Simulation summary

When MoNiSi [F-43m, #216] is calculated with PBE, the net moment is 0.5 μB/atom.
When Cd₂Zn₂S₃Te [P3m1, #156] is calculated with Stillinger-Weber (force field), the bulk modulus is 84 GPa.